SiH (space group P-3m1, No. 164) by PBE0@PBE (remark: doubtful: differences from other cells or methods may come from unequal k-meshes, smearings or other settings) → computed lowest direct band-gap energy E_dir 3.541 eV
Li2TiMoO6 (space group R3, No. 146), Zn_Li (6-fold site), 25% Zn-doped by r2SCAN0 → computed HOMO-LUMO gap 0.000 eV
β-AgMgSb, Mg_Ag^×, vs. pure elements, 24 atoms/cell by PBE (remark: doubtful) → ΔE_f -0.49 eV
Ba2SrZr2SnO9 (space group Cmmm) by PBEsol → hole conductivity effective mass (directional harmonic mean) 1.154 m_0
PdNiGe2 (space group Pmc21, No. 26) by r²SCAN → E_f -0.34 eV/atom
MgSiO3 perovskite (001) surface, t_film = 9.5 Å by LDA → mean nearest-neighbour distance 1.804 Å, film thickness t from the outermost nuclear positions 8.826 Å, shortest interatomic distance d_min 1.656 Å
Mn2Co4TlGa (space group R-3m, No. 166) by r²SCAN → highest spin magnetic moment among all atomic sites 3.246 Bohr magnetons
nantokite (CuCl), (110) facet, t_film = 5.8 Å by HSEsol (remark: doubtful: the cells may differ in a second way, such as a distortion that only some of them made, so their differences needn't come from the stated change) → electron affinity 3.69 eV
Hf3VN4 (space group R-3m, No. 166), Zr_Hf (site 1 of 2), 8.33% Zr-doped by PBEsol (remark: doubtful: the cells may differ in a second way, such as a distortion that only some of them made, so their differences needn't come from the stated change) → unit-cell parameter a 3.132 Å, unit cell dimension c 30.17 Å, average of the 6 shortest interatomic distances from the doping site 2.259 Å, per-atom volume change ΔV/V_0 0.379 %
InGa2P3 (11-20) surface (space group P3m1, No. 156), t_film = 3.9 Å by PBEsol → computed electronic band gap 1.77 eV
zinc-blende AlP (110) surface (space group F-43m, No. 216), t_film = 17.4 Å by SCAN (remark: doubtful: it includes the strain energy of another functional's geometry) → E_surf 1.06 J/m2
Pb3Sn2S5 (010) surface (space group C2/m, No. 12), t_film = 8.4 Å by PBE → ionization energy 4.52 eV